{"formula": "tetragonal CsNaHgSe₂", "sg": "I-4m2, No. 119", "xc": "PET-OMat-S+D3(BJ) (machine-learned potential)", "remark": "without LO-TO splitting", "maximum zone-center phonon frequency (no LO-TO splitting) [1/cm]": 225}
{"formula": "tetragonal SrZrN₂", "sg": "P4/nmm, No. 129", "xc": "GGA-PBEsol", "lowest zone-center optical phonon frequency (negative if imaginary) [1/cm]": 76.54, "average lattice thermal conductivity at 300 K [W m-1 K-1]": 4.495, "in-plane (⊥ c) lattice thermal conductivity at 300 K [W m-1 K-1]": 4.884, "lattice thermal conductivity κ_L along c at 300 K [W m-1 K-1]": 3.717, "isotopically pure lattice thermal conductivity κ_pure at 300 K, averaged over x, y and z [W m-1 K-1]": 4.514}
{"formula": "orthorhombic potassium aurate(III) (KAuO₂)", "sg": "Cmcm, No. 63", "case": "-1.5% biaxial strain in the (001) plane", "xc": "r²SCAN", "lowest zone-center optical phonon frequency (negative if imaginary) [1/cm]": 76.58, "⟨ε_∞⟩": 3.559, "directionally averaged long-wavelength refractive index": 1.886}
{"formula": "hexagonal Mg₂PdAl", "sg": "P6₃/mmc, No. 194", "xc": "EAM (force field)", "shear modulus (VRH average) [GPa]": 17.94, "VRH-averaged elastic modulus E [GPa]": 49.05, "C11 [GPa]": 100.9, "C12 [GPa]": 72.60, "C13 [GPa]": 39.40, "C33 [GPa]": 72.00}
{"formula": "ScYPt2", "sg": "Amm2", "xc": "HSE", "electronic density of states near the Fermi level (within about 0.2 eV) [states/eV per atom]": 0.565, "avg. Fermi velocity v_F [10⁵ m/s]": 4.961}
{"formula": "tetragonal ordered Hf₀.₅Zr₀.₅Pt₂Ni", "sg": "I4/mmm, No. 139", "xc": "SG4", "average volume per atom [A^3/atom]": 14.8}
{"formula": "KTaO2", "sg": "P63/mmc", "xc": "HISS", "theoretical minimum direct energy gap [eV]": 2.475}
{"formula": "cubic CrAl", "sg": "Pm-3m, No. 221", "xc": "HSEsol", "remark": "not the ground state", "electronic density of states near the Fermi level (within about 0.2 eV) [states/eV per atom]": 0.219, "spin polarization around the Fermi energy [%]": -64.04, "highest spin moment of any atom [Bohr magnetons]": 2.949}